crystal; space group; case; functional; longest distance from Ti to its first shell of neighbours [Å]; mean transverse strain [%]
CaTi2O4; Cmcm; -0.8% [010] uniaxial strain; DFT (PBE); 2.122; 0.249